Calculated properties

Task: estimate the HSEsol result for triclinic Mg5Cd24SnSe30 (space group P1, No. 1).
Answer: calculated band gap Eg 0.93 eV

Task: estimate the r²SCAN+rVV10 result for orthorhombic SrCaSn (space group Pnma, No. 62).
Answer: bulk elastic modulus 33 GPa

Q: What does r²SCAN+rVV10 give for tetragonal LiSn2Te3 (space group P4/mmm, No. 123)?
A: The bulk elastic modulus is 43 GPa.

Q: What does derived from HSE06, and from the study of a defect (r²SCAN+rVV10, against HSE06's band edges) give for Ge on As's site in BiAs3O6 (space group P21)?
A: The ΔE between dopant acceptor level EA and nearest band edge is 1.83 eV.

Task: estimate the DFT-r2SCAN result for the (110) surface of NbVO4 (space group Pbcn).
Answer: specific surface energy 1.16 J/m2

Q: What does DFT-r2SCAN give for Bi2P3N7 (space group P-421m) (remark: with spin-orbit coupling)?
A: The ΔE vs. competing phases is 126 meV atom⁻¹.

Q: What does r²SCAN+rVV10 give for rhombohedral Cd7Te6S (space group R3m, No. 160)?
A: The calculated band gap Eg is 0.78 eV.

Task: estimate the DFT-HSE06 result for cubic Bi2O3 (space group Pa-3, No. 205) (spin-restricted).
Answer: calculated minimum direct band gap 4.02 eV and crystallographic density Dx 8.23 g/cm³
As measured, Bi2O3 (bismite, P21/c) has a density of 9 g/cm³. As measured, Bi2O3 (β, tetragonal, P-421c) has a band gap of 2.58 eV.

Task: estimate the DFT-r2SCAN result for cubic AcFeO3 (space group Pm-3m, No. 221).
Answer: ΔHf -2.78 eV atom⁻¹

Task: estimate the DFT-r2SCAN result for hexagonal Zr3N4 (space group P63/m, No. 176).
Answer: magnetic moment per atom 0.00 μB/atom

Task: estimate the r²SCAN+U result for BeV2O6 (space group P-1) (element: Li).
Answer: Li intercalation capacity 64 mAh/g

Task: estimate the DFT-r2SCAN result for a neutral N vacancy in FeCr3N4 (space group P4/mmm) (N-rich).
Answer: ΔEf 0.61 eV